Within RPBE//rev-vdW-DF2, the splitting of adsorbed CO into carbon and oxygen adatoms on the (101̄5) surface of ruthenium precovered with 8.9 CO per square nanometer (lateral cell area: 1.35 nm²) (remark: the layer rearranges into a higher form than its reference, and a lower one may exist; the search may have missed a lower arrangement of the layer; any barrier to entering the layer is left out) is found to have an Ea,app (from the gas-phase reactant) of 0.60 eV.
the reaction Mo(PhEt)2* → Mo(PhEt)* + PhEt* on Mo(110) precovered with 4.6 H per nm² (1.75 nm² cell, PhEt: ethylbenzene) was studied in r2SCAN+rVV10//rev-vdW-DF2 (remark: the same calculation in rev-vdW-DF2 missed its lab check on clean surfaces' barriers; the path may rise further; any barrier to entering the layer is left out; only an estimate, as no saddle converged), where its Ea,app (from the gas-phase reactant) equals -1.18 eV.